At the RPBE+D3 level, Cd4Te3S in #215 shows a hole mass (harmonic mean over directions) of 0.183 m_e and an energy of mixing from CdTe and CdS in the F-43m structure of 23.72 meV/atom.
At the revPBE level, InAl4Sb5 in #160 shows a hole mass (harmonic mean over directions) of 0.160 m_e.
At the DFT (PBEsol) level, Al3Ga5Te2Se2S4 in #1 shows a hole mass (harmonic mean over directions) of 0.800 m_e and an energy of mixing from Al4TeSeS2 and Ga4TeSeS2 in the Pm structure of -20.51 meV/atom.
At the vdW-DF-cx level, a sheet of In2ClBr in Amm2 (2 layers) shows a hole mass (harmonic mean over directions) of 0.250 m_e.
At the DFT (PBEsol) level, Ge2SSe in Pmc21 shows a hole mass (harmonic mean over directions) of 0.427 m_e.
At the r2SCAN meta-GGA level, Y3InAlN5 in #44 shows a hole mass (harmonic mean over directions) of 0.524 m_e.
At the vdW-DF level, InGaS2 in #160 shows a hole mass (harmonic mean over directions) of 0.344 m_e, a shear modulus (Hill average) of 12.77 GPa, a Young's modulus (Hill average) of 32.23 GPa, an elastic constant C11 of 71.38 GPa and an elastic constant C12 of 19.35 GPa.
At the DFT-LDA level, AlIn2GaTeSe3 in Cm shows a hole mass (harmonic mean over directions) of 0.160 m_e.
At the PBE+D3 level, LiBaGaP2 in I-4m2 shows a hole mass (harmonic mean over directions) of 0.247 m_e.
At the r2SCAN+rVV10 level, SnPb3O4 in #107 shows a hole mass (harmonic mean over directions) of 3.407 m_e.
At the DFT (PBEsol) level, Cd2ZnTe3 in C2 shows a hole mass (harmonic mean over directions) of 0.179 m_e, a shear modulus (Hill average) of 16.83 GPa, a Young's modulus (Hill average) of 44.78 GPa, a Poisson's ratio (Hill average) of 0.330, a longitudinal speed of sound in a polycrystal of 3.373 km/s and a transverse speed of sound in a polycrystal of 1.698 km/s.
According to r2SCAN meta-GGA, a two-dimensional (2D) nanosheet of PbZnO2 in #99 (thickness of 3 layers) has a hole mass (harmonic mean over directions) of 0.546 m_e.
At the DFT-LDA level, YAl4N5 in #87 shows a hole mass (harmonic mean over directions) of 0.467 m_e.
According to DFT (PBE), SrPbTi2O6 in #121 (remark: doubtful) has a hole mass (harmonic mean over directions) of 1.146 m_e.
At the GLLB-SC level, MgZnCl4 in #12 (remark: doubtful) shows a hole mass (harmonic mean over directions) of 1.451 m_e.
At the DFT-LDA level, Mg6S2Se3Te in #6 shows a hole mass (harmonic mean over directions) of 0.489 m_e.
At the PBE+D3(BJ) level, In6Ga6Te2SSe9 in #157 shows a hole mass (harmonic mean over directions) of 0.139 m_e and an energy of mixing from In2Ga2SSe3 and In2Ga2TeSe3 in the P3m1 structure of -4.629 meV/atom.
According to DFT-LDA, a two-dimensional (2D) nanosheet of BiSb3S3Te3 in #8 (thickness of 2 layers) (remark: doubtful: the gap is so narrow that the bands may be inverted) has a hole mass (harmonic mean over directions) of 0.525 m_e.
According to MS2, La2ScAlO6 in #8 has a hole mass (harmonic mean over directions) of 2.454 m_e.
According to r2SCAN+rVV10, AgP2BiSe6 in #4 has a hole mass (harmonic mean over directions) of 2.524 m_e.
According to DFT (PBE), Sr2ZrSnO6 in #87 (remark: doubtful) has a hole mass (harmonic mean over directions) of 2.381 m_e.
At the PBE+D3 level, In3GaS4 in Pm shows a hole mass (harmonic mean over directions) of 0.281 m_e.
At the DFT-LDA level, a two-dimensional (2D) nanosheet of zirconium nitride bromide (ZrNBr) in #59 (1-layer-thick film) shows a hole mass (harmonic mean over directions) of 0.474 m_e.
According to TPSS, 3R-molybdenum diselenide has a hole mass (harmonic mean over directions) of 0.864 m_e. Experiment gives MoSe2 (phase not stated) a hole mass of 0.67 m_e (monolayer, spin-resolved, lighter of two spin-split valence bands).